Crystal; Symmetry; System; Theory; Remark; Result
cotunnite (PbCl2); Pnma; -1.6% uniaxial strain along [100]; DFT-PBEsol; -; "energy relative to the unstrained structure 0.639 meV atom⁻¹; stress along the uniaxial loading direction (positive for tension) -0.501 GPa"
orthorhombic perovskite CdSnO3; -; +0.75% [010] uniaxial strain; PET-OMat-S+D3(BJ) (machine-learned potential); -; "energy relative to the unstrained structure 0.451 meV atom⁻¹; stress along the uniaxial loading direction (positive for tension) 1.500 GPa"
FePtPdNi; Pmm2; (001) in-plane biaxial strain of +3.6%; EAM (force field); -; "energy relative to the unstrained structure 11.46 meV atom⁻¹; average in-plane normal stress (+ tensile, − compressive) 3.232 GPa"
RuOCl2; -; sheet, biaxially strained in plane by -1%; PET-MAD-S 1.6 (machine-learned potential); -; "energy relative to the unstrained structure 3.358 meV atom⁻¹; average in-plane stress (tensile positive) -1.709 N/m"
4H-Ge; -; (10-10) in-plane biaxial strain of -1.5%; PET-MAD-S 1.6 (machine-learned potential); -; "energy relative to the unstrained structure 3.922 meV atom⁻¹; average in-plane normal stress (+ tensile, − compressive) -1.943 GPa"
ordered Ta0.5Nb0.5P; Imm2; -0.5% [100] uniaxial strain; DFT-PBE; -; "energy relative to the unstrained structure 0.345 meV atom⁻¹; stress along the uniaxial loading direction (positive for tension) -1.231 GPa"
Zn2SSe; P3m1; +3% biaxial strain in the (0001) plane, other dimensions held; DFT (r2SCAN); -; "energy relative to the unstrained structure 18.67 meV atom⁻¹; average in-plane normal stress (+ tensile, − compressive) 4.316 GPa"
CoNi3GeSi3; Pm; (001) in-plane biaxial strain of +2.4%; MACE-MPA-0 (machine-learned potential); -; "energy relative to the unstrained structure 10.22 meV atom⁻¹; average in-plane normal stress (+ tensile, − compressive) 5.281 GPa"
Cd2Zn3S3Te2; R3m; (11-20) in-plane biaxial strain of +0.5%; CHGNet 0.3.0+D3(BJ) (machine-learned potential); -; "energy relative to the unstrained structure 0.127 meV atom⁻¹; average in-plane normal stress (+ tensile, − compressive) 0.200 GPa"
La3TaO7; Cmmm; (001) in-plane biaxial strain of +0.5%; DFT-PBE; -; "energy relative to the unstrained structure 0.399 meV atom⁻¹; average in-plane normal stress (+ tensile, − compressive) 1.032 GPa"
LuRe6Sn6; P6/mmm; biaxially strained by +2.4% in the (0001) plane, cell otherwise fixed; DFT-PBEsol; doubtful; energy relative to the unstrained structure 28.68 meV atom⁻¹
cubic SrTiO3; Pm-3m; -1.2% [111] uniaxial strain; PBE+U; -; "energy relative to the unstrained structure 1.564 meV atom⁻¹; stress along the uniaxial loading direction (positive for tension) -3.288 GPa"
MoAlGe; P3212; +2.4% biaxial strain in the (0001) plane, other dimensions held; CHGNet 0.3.0 (machine-learned potential); -; "energy relative to the unstrained structure 13.22 meV atom⁻¹; average in-plane normal stress (+ tensile, − compressive) 5.409 GPa"
InAs; -; (001) in-plane biaxial strain of -1%; r2SCAN+D4; -; "energy relative to the unstrained structure 1.498 meV atom⁻¹; average in-plane normal stress (+ tensile, − compressive) -0.825 GPa"
W2MoN3; P3m1; biaxially strained by +2% in the (0001) plane, cell otherwise fixed; DFT-PBE; doubtful; energy relative to the unstrained structure 15.71 meV atom⁻¹
PtNi5; P2/m; +2.25% [010] uniaxial strain; MEAM (force field); -; "energy relative to the unstrained structure 4.576 meV atom⁻¹; stress along the uniaxial loading direction (positive for tension) 5.233 GPa"
CdHgSeTe; P3m1; biaxially strained by -3% in the (0001) plane, cell otherwise fixed; SevenNet-l3i5 (machine-learned potential); -; "energy relative to the unstrained structure 16.51 meV atom⁻¹; average in-plane normal stress (+ tensile, − compressive) -2.780 GPa"
Sb2TaNbS8; -; sheet, biaxially strained in plane by -1%; PET-OMAD-S (machine-learned potential); -; "energy relative to the unstrained structure 1.863 meV atom⁻¹; average in-plane stress (tensile positive) -0.790 N/m"
ordered Sn0.0625Ge0.1875Si0.75; R3m; (0001) in-plane biaxial strain of -0.75%; DFT (r2SCAN); -; "energy relative to the unstrained structure 1.658 meV atom⁻¹; average in-plane normal stress (+ tensile, − compressive) -1.611 GPa"
Cd2Hg2SeTe3; R3m; +1.5% biaxial strain in the (0001) plane; DFT-PBE; -; "energy relative to the unstrained structure 3.197 meV atom⁻¹; average in-plane normal stress (+ tensile, − compressive) 0.954 GPa"
In2CTe; R3m; (0001) in-plane biaxial strain of +1%; PET-MAD-S 1.6 (machine-learned potential); -; "energy relative to the unstrained structure 1.913 meV atom⁻¹; average in-plane normal stress (+ tensile, − compressive) 1.232 GPa"
cubic BaZrO3; -; (001) in-plane biaxial strain of +0.75%; rigid-ion Morse (force field); -; "energy relative to the unstrained structure 2.120 meV atom⁻¹; average in-plane normal stress (+ tensile, − compressive) 3.005 GPa"
zinc-blende GaN; F-43m; +3% uniaxial strain along [111]; GFN1-xTB (tight binding); -; "energy relative to the unstrained structure 5.902 meV atom⁻¹; stress along the uniaxial loading direction (positive for tension) 4.825 GPa"
NaMgBO3; C2/c; +1% uniaxial strain along [100], other dimensions held; DFT-PBEsol; -; "energy relative to the unstrained structure 0.760 meV atom⁻¹; stress along the uniaxial loading direction (positive for tension) 2.384 GPa"